* Tl2SrThCl8 [Pmmm]: r²SCAN+rVV10 distance to the next valence band 0.10 eV
* CsLa2CuSe3S [Cmcm]: HSE06 calculated least direct gap 1.86 eV, calculated band gap with spin-orbit coupling 1.86 eV
* CsUMoO6 [Imma]: r²SCAN+U site moments (U) 0.14 μB, site moments (Mo) 0.51 μB
* Rb3Ag2HgF9 [P-3m1]: r²SCAN electrons per atom (filled shells, F 2p) 5.7, band centre from the Fermi level (filled shells, F 2p) -3.65 eV